[hybrid DFT (HSE06)] GaGd3O6 (space group Cmc21): calculated minimum direct band gap = 5.43 eV, calculated band-gap energy (incl. SOC) = 5.26 eV
[hybrid DFT (HSE06)] In7GaO12 (space group C2/c): calculated minimum direct band gap = 2.69 eV, calculated band-gap energy (incl. SOC) = 2.66 eV
[r2SCANh] BaCaLaBiO6 (space group Cmme), no spin: calculated minimum direct band gap = 3.75 eV, theoretical density = 6.74 g/cm^3
[hybrid DFT (HSE06)] Sb(BF4)F4 (space group Cmcm): calculated minimum direct band gap = 7.03 eV
[hybrid DFT (HSE06)] Ni2NbBO6 (space group Pnma): calculated minimum direct band gap = 4.51 eV, theoretical density = 5.41 g/cm^3, energy relative to competing phases = -17 meV/atom
[hybrid DFT (HSE06)] Nb2CaO4 (space group Pbcm): calculated minimum direct band gap = 2.37 eV, calculated band-gap energy (incl. SOC) = 2.10 eV
[DFT (r2SCAN)] Cs3IO5 (space group P4/nmm): calculated minimum direct band gap = 2.27 eV
[hybrid DFT (HSE06)] Ga3O7P (space group R3m): calculated minimum direct band gap = 5.39 eV, calculated band-gap energy (incl. SOC) = 5.39 eV, theoretical density = 4.79 g/cm^3, energy relative to competing phases = 10 meV/atom; vs lab value: density 4.843 g/cm³ (trigonal, calculated from X-ray cell)
[hybrid DFT (HSE06)] TlBiTe2 (space group R-3m): calculated minimum direct band gap = 0.67 eV
[hybrid DFT (HSE06)] TlRbSe3 (space group Cmc21): calculated minimum direct band gap = 1.23 eV, calculated band-gap energy (incl. SOC) = 1.19 eV
[hybrid DFT (HSE06)] Ba3La4O9 (space group Cc): calculated minimum direct band gap = 5.15 eV, calculated band-gap energy (incl. SOC) = 5.12 eV, theoretical density = 6.54 g/cm^3, energy relative to competing phases = 50 meV/atom
[hybrid DFT (HSE06)] In2Cu2TeS3 (space group C2): calculated minimum direct band gap = 1.16 eV, calculated band-gap energy (incl. SOC) = 1.10 eV, theoretical density = 5.11 g/cm^3, energy relative to competing phases = 29 meV/atom